Calculated properties

adsorbate-free Si(100) with buckled Si-Si dimers in a p(2×2) arrangement, C atom (bonded to 3 H and N; one of 8 alike) of intact adsorbed Sn(NMe2)4, at a coverage of 0.85/nm² by HSE06 ΔSCF on r2SCAN+rVV10 geometries (remark: its lab check passed, but had no case like this; at best metastable, as a reacted form is lower) -> C 1s binding energy (referenced to the vacuum level of the adsorbate-free surface, calibrated to one measured line) 290.27 eV
uncovered (0001) face of ruthenium, C atom (in C8H24N4Ta; bonded to 3 H and N; one of 8 alike) of reacted Ta(NMe2)5 (split into C8H24N4Ta (on Ru) and C2H6N (on Ru)), at a coverage of 0.99/nm² by RPBE ΔSCF on r2SCAN+rVV10 geometries (remark: its lab check passed, but had no case like this; other products may be lower) -> C 1s binding energy (referenced to the Fermi level, calibrated to one measured line) 285.61 eV